aqueous-phase [Hg(OH)3]−, T-shaped, singlet by B3LYP-D4/C-PCM with no outer waters → shortest Hg–OH bond length 2.053 Å, longest Hg–OH bond length 2.428 Å